First-principles data

r2SCAN+rVV10 gives C-doped SrZrO3 perovskite (1 C replacing Zr per 8 f.u.) (stress-free cell, P1, pseudocubic setting with a ≤ b ≤ c) (remark: not checked against measurements) an a-axis lattice constant of 4.088 Å, a b lattice parameter of 4.090 Å, a unit cell parameter c of 4.106 Å, a volume per f.u. of 68.63 Å^3, an average cation–anion–cation bond angle between linked octahedra of 153.8 ° and a greatest deviation of any interaxial angle from 90° of 1.1 °. HSE06 gives wurtzite GaN with Cr on 4.17% of the cation sites (stress-free, one quasi-random Ga46Cr2N48 cell) (remark: not checked against measurements) an a-axis lattice constant of 3.191 Å and a c lattice parameter of 5.168 Å. LDA predicts that zb-ZnO with 2.08% Se on the anion sublattice (supercell of Zn48O47Se, σij = 0 for all components) (remark: not checked against measurements) has an a-axis lattice constant of 4.511 Å. HSE06 gives Hf0.25Zr0.75O2 (polar orthorhombic Pca2₁) doped with Sr on 6.25% of the cation sublattice and charge-balanced by vacancies on 3.12% of O sites (stress-free, Zr23Hf7Sr2O62 SQS supercell, one configuration) (remark: not checked against measurements) an a-axis lattice constant of 5.287 Å, a unit-cell parameter b of 5.060 Å and a c lattice parameter of 5.129 Å. LDA gives wurtzite-structure ZnO containing 8.33 at.% lithium and 8.33 at.% yttrium relative to total cations (stress-free, Zn40Li4Y4O48 SQS supercell, one configuration) (remark: not checked against measurements) an a-axis lattice constant of 3.239 Å and a c lattice parameter of 5.105 Å. r2SCAN+rVV10 predicts that zinc blende AlN with C on 4.17% of the anion sites and O on 4.17% of the anion sites (supercell of Al48C2N44O2, σij = 0 for all components) (remark: not checked against measurements) has an a-axis lattice constant of 4.374 Å. LDA predicts that NaCl-type AlN with 12.5% Li and 12.5% Ta substitution on the cation sublattice (stress-free, Al36Li6Ta6N48 SQS supercell, one configuration) (remark: not checked against measurements) has an a-axis lattice constant of 4.087 Å. r2SCAN+rVV10 gives (In, F) co-substituted perovskite BaZrO3 (1 In on Zr sites and 1 F on O sites per 8 formula units) (lowest-energy ordering sampled, stress-free Pm structure, pseudocubic axes labeled so that a ≤ b ≤ c) (remark: not checked against measurements; its symmetry isn't settled) an a-axis lattice constant of 4.186 Å, a b lattice parameter of 4.197 Å, a unit cell parameter c of 4.211 Å, a volume per f.u. of 73.98 Å^3 and an average cation–anion–cation bond angle between linked octahedra of 173.7 °. r2SCAN gives cubic zinc-blende BeO with 50% of the cations substituted by Mg (stress-free, Be24Mg24O48 SQS supercell, one configuration) (remark: not checked against measurements) an a-axis lattice constant of 4.182 Å. r2SCAN gives GaN:As (wurtzite, 4.17% of anion sites substituted) (supercell of Ga48N46As2, σij = 0 for all components) (remark: not checked against measurements) an a-axis lattice constant of 3.217 Å and a c lattice parameter of 5.238 Å.